Calculated properties

- a-SiO₂ with OH coverage of 4.1 nm⁻², C atom (in a molecule with no bond to the surface; bonded to 3 F and C; one of 2 alike) of intact adsorbed hexafluoroacetylacetone (enol), areal coverage of 0.69 per square nanometer: PBEsol ΔSCF on r2SCAN+rVV10 geometries (remark: not checked against measurements; one small patch, and a learned potential made the glass; the surface is metastable, as it has a lower form) C 1s binding energy shift relative to gas-phase Hhfac (C bonded to 3 F and C, at 1.34, 1.34, 1.34 and 1.52 Å from its heavy neighbors) -0.74 eV
- hydroxylated m-HfO₂(1̄11) with terminal and bridging OH coverages of 2.3 and 2.3 nm⁻², C atom (bonded to H and 2 C, and to Hf of the surface) of intact adsorbed MgCp2, areal coverage of 0.76 per square nanometer: r2SCAN ΔSCF on r2SCAN+rVV10 geometries (remark: not checked against measurements; partly dissociated, with a bond stretched by over 18%) C 1s XPS chemical shift vs. C bonded to H, 2 C and Mg in gaseous Cp2Mg -1.51 eV, initial-state part of the C 1s shift (relative to C bonded to H, 2 C and Mg in gaseous MgCp2) -0.17 eV, final-state (screening) part of the C 1s shift (relative to C bonded to H, 2 C and Mg in gaseous MgCp2) -1.34 eV
- Mo(110), with half a layer of O in threefold hollows (2×1), C atom (bonded to H and 2 C; one of 5 alike) of intact adsorbed aniline, coverage 0.89 per nm²: PBEsol ΔSCF on r2SCAN+rVV10 geometries (remark: not checked against measurements) shift in carbon 1s binding energy, after addition of the substrate's work function before adsorption, from that of carbon bonded to H and 2 C in aniline vapour (1.39 and 1.39 Å from its non-hydrogen neighbours) -0.56 eV
- clean Cu(111), C atom (bonded to H, C and S; one of 2 alike) of intact adsorbed thiophene, areal coverage of 1.14 per square nanometer: PBEsol ΔSCF on r2SCAN+rVV10 geometries (remark: not checked against measurements) core-level C 1s binding-energy shift (relative to C bonded to H, C and S in gaseous thiophene, after adding the adsorbate-free surface's work function) -1.09 eV
- clean Ru(0001), C atom (bonded to H, 2 C and Ru; one of 6 alike) of intact adsorbed RuCp2, areal coverage of 0.99 per square nanometer: PBEsol ΔSCF on r2SCAN+rVV10 geometries (remark: not checked against measurements; partly dissociated, with a bond stretched by over 18%; at best metastable, as a reacted form is lower) binding-energy shift ΔEB of the C 1s level from that of C bound to H, 2 C and Ru in gaseous Cp2Ru after addition of the adsorbate-free surface's work function φ -0.31 eV
- 4H-SiC [P63mc], P on Si's site, 4H polytype, charge +1, on the Si site with 4 C at 1.88 to 1.89 Å, atom: C with 1 P at 1.82 Å and 3 Si at 1.92 to 1.93 Å, 1.8 Å from the defect: r2SCAN ΔSCF (remark: such values missed their lab check) C 1s XPS chemical shift vs. the equivalent site in the defect-free crystal 1.14 eV, C 1s core-level binding energy shift relative to the average over C sites in the perfect crystal 1.11 eV, initial-state component of the carbon 1s XPS chemical shift, referenced to the same crystallographic site in the defect-free host 1.21 eV, final-state contribution to the C 1s core-level shift relative to the same site in the perfect crystal -0.07 eV
- bare AlN(10-10), C atom (bonded to H and 2 C; one of 3 alike) of intact adsorbed RuCp2, coverage 1.08 per nm²: HSE06 ΔSCF on r2SCAN+rVV10 geometries (remark: not checked against measurements; partly dissociated, with a bond stretched by over 18%) core-level C 1s binding-energy shift (relative to C bonded to H, 2 C and Ru in gaseous RuCp2) -0.48 eV
- clean W(110), C atom (in C8H22MoN4; bonded to 3 H and N; one of 5 alike) of reacted Mo(NMe2)4 (split into C8H22MoN4 (on W) and 2 × H (on W)), areal coverage of 0.88 per square nanometer: RPBE ΔSCF on r2SCAN+rVV10 geometries (remark: not checked against measurements; other products may be lower) core-level C 1s binding-energy shift (relative to C bonded to 3 H and N in gaseous Mo(NMe2)4, after adding the adsorbate-free surface's work function) -0.66 eV
- Al₂O₃(0001) (α phase, clean surface), C atom (in C6H18N3Zr; bonded to 3 H and N; C-N 1.47 Å; one of 5 alike) of reacted ZrCp(NMe2)3 (split into C6H18N3Zr (on Al and O) and C5H5 (on Al)), areal coverage of 0.73 per square nanometer: r2SCAN ΔSCF on r2SCAN+rVV10 geometries (remark: not checked against measurements; other products may be lower) shift in C 1s binding energy from that of C bonded to 3 H and N in tris(dimethylamido)cyclopentadienylzirconium vapour 0.08 eV, initial-state part of the C 1s shift (relative to C bonded to 3 H and N in gaseous ZrCp(NMe2)3) 0.82 eV, final-state (screening) part of the C 1s shift (relative to C bonded to 3 H and N in gaseous ZrCp(NMe2)3) -0.74 eV
- H-terminated Si(100)-(2×1) (one H per dimer atom), C atom (in C4H9O; bonded to 2 H and 2 C; one of 2 alike) of reacted butanal (turned into C4H9O (with H from the slab, on Si)), areal coverage of 0.85 per square nanometer: PBEsol ΔSCF on r2SCAN+rVV10 geometries (remark: not checked against measurements; other products may be lower) core-level C 1s binding-energy shift (relative to C bonded to 2 H and 2 C in gaseous butanal, 1.52 and 1.52 Å from its heavy neighbours) -1.70 eV
- bare Ir(111), C atom (in CH3In; bonded to 3 H and In) of reacted InMe3 (split into CH3In (on Ir) and 2 × CH3 (on Ir)), coverage 0.98 per nm²: PBEsol ΔSCF on r2SCAN+rVV10 geometries (remark: not checked against measurements; other products may be lower; a charge-transfer final state, so the main line may lie higher) ΔEB(C 1s) relative to gas-phase TMIn (C bound to 3 H and In), with Φ of the adsorbate-free surface added to the adsorbate's EB -0.09 eV
- clean amorphous InGaZnO₄ surface, C atom (bonded to 3 H and Al; one of 2 alike) of intact adsorbed AlMe2(OiPr), areal coverage of 0.86 per square nanometer: HSE06 ΔSCF on r2SCAN+rVV10 geometries (remark: not checked against measurements; one small patch, and a learned potential made the glass) C 1s photoelectron binding-energy shift ΔEb, taking C bonded to 3 H and Al in gaseous Me2Al(O-i-Pr) as zero -0.81 eV
- Si₀.₅Ge₀.₅(100)(2×1) surface with one hydrogen atom bonded to each end of every dimer, C atom (in C9H24HfN3; bonded to 3 H and N; one of 3 alike) of the adsorbed product of the step Si-H* + Hf(NEtMe)4 → Si-Hf(NEtMe)3* + HNEtMe, areal coverage of 0.82 per square nanometer: r2SCAN ΔSCF on r2SCAN+rVV10 geometries (remark: not checked against measurements; one random arrangement of the alloy; the product may have lower forms) binding-energy offset of the C 1s photoemission line from that of C bonded to one N and 3 H in Hf(NMeEt)4 gas -0.44 eV, initial-state term ΔE_init of the C 1s binding-energy shift from C with 3 H and one N as nearest neighbours in Hf(NEtMe)4 vapour 1.06 eV, relaxation contribution to the C 1s chemical shift, referenced to C bonded to 3 H and one N in the free Hf(NEtMe)4 molecule -1.50 eV
- TaN(100) (cubic, clean, distorted), C atom (bonded to H and 2 O, and to N of the surface) of intact adsorbed HCOOH, areal coverage of 0.65 per square nanometer: RPBE ΔSCF on r2SCAN+rVV10 geometries (remark: not checked against measurements; the thin slab distorts; the surface is metastable, as it has a lower form; the slab is probably too thin, so it may be 0.4 eV off; at best metastable, as a reacted form is lower) C 1s binding energy plus the adsorbate-free surface's work function, minus the 1s binding energy of C bonded to H and 2 O in gas-phase HCOOH -3.68 eV
- bare Ge(100), with buckled dimers (p(2×2)), C atom (bonded to 3 H and C) of intact adsorbed EtOH, coverage 0.78 per nm²: r2SCAN ΔSCF on r2SCAN+rVV10 geometries (remark: not checked against measurements) core-level C 1s binding-energy shift (relative to C bonded to 3 H and C in gaseous EtOH) -0.25 eV, initial-state part of the C 1s shift (relative to C bonded to 3 H and C in gaseous EtOH) 1.34 eV, final-state (screening) part of the C 1s shift (relative to C bonded to 3 H and C in gaseous EtOH) -1.59 eV
- Si₃N₄(0001) (β phase, NH₂: 6.0 nm⁻², NH: 6.0 nm⁻²), C atom (in C8H8O2Ru; bonded to H, 2 C and Ru; C-C 1.43 to 1.51 Å, C-Ru 2.23 Å; one of 2 alike) of the adsorbed product of the step Ru(chd)(CO)3 → Ru(chd)(CO)2* + CO (chd = 1,3-cyclohexadiene), areal coverage of 0.67 per square nanometer: HSE06 ΔSCF on r2SCAN+rVV10 geometries (remark: not checked against measurements; the product may have lower forms) core-level C 1s binding-energy shift (relative to C bonded to H, 2 C and Ru in gaseous Ru(chd)(CO)3, 1.43, 1.51 and 2.22 Å from its heavy neighbours) -2.15 eV
- clean TiN(100) slab, C atom (bonded to 2 H, C and Ga, and to Ti of the surface; one of 2 alike) of intact adsorbed GaEt3, areal coverage of 0.86 per square nanometer: r2SCAN ΔSCF on r2SCAN+rVV10 geometries (remark: not checked against measurements; the hole is probably overscreened in this small cell) core-level C 1s binding-energy shift (relative to C bonded to 2 H, C and Ga in gaseous GaEt3, after adding the adsorbate-free surface's work function) -2.09 eV, final-state (screening) part of the C 1s shift (relative to C bonded to 2 H, C and Ga in gaseous GaEt3, after adding the adsorbate-free surface's work function) -2.00 eV
- clean Al(111), C atom (bonded to 3 H and N; one of 8 alike) of intact adsorbed Hf(NMe2)4, areal coverage of 0.91 per square nanometer: PBEsol ΔSCF on r2SCAN+rVV10 geometries (remark: not checked against measurements; the hole is probably overscreened in this small cell) C 1s core-electron binding energy shift (ΔCEBE) from C attached to 3 H and one N in an isolated Hf(NMe2)4 molecule after adding the work function of the surface without adsorbate -1.11 eV
- SiO₂ on 4H-SiC(0001) and (000-1) (model 2), C atom (bonded to 4 Si at 1.85 to 1.89 Å; 0.7 Å into the 4H-SiC from the interface at the C face (000-1) of 4H-SiC) in a stack: PBEsol ΔSCF on HSE06 geometries (remark: atoms' shifts narrowly missed their lab check; one small model of the interface) ΔEB(C 1s) referenced to the average line position inside the 4H-SiC layer 0.31 eV, initial-state C 1s CLS relative to the 4H-SiC interior mean 0.08 eV, final-state contribution to the C 1s core-level shift relative to the mean line inside the 4H-SiC 0.23 eV
- clean (1̄11)-oriented monoclinic ZrO₂ surface, C atom (bonded to 3 C and Ru; one of 2 alike) of intact adsorbed Ru(EtCp)2, areal coverage of 0.75 per square nanometer: PBEsol ΔSCF on r2SCAN+rVV10 geometries (remark: not checked against measurements) core-level C 1s binding-energy shift (relative to C bonded to 3 C and Ru in gaseous Ru(EtCp)2) 0.10 eV